Computed values

1. bare NiAl (110) substrate, O atom (bonded to S, and to Al of the surface) of intact adsorbed SO2, surface coverage 1.08 nm⁻²: r²SCAN on r²SCAN+rVV10 geometries ground-state Bader charge of O -1.37 e, net Bader charge of the core-ionized oxygen atom, core-hole charge included -0.84 e, Bader electrons gained by the adsorbate upon core-hole creation (overestimates the charge transfer) 0.61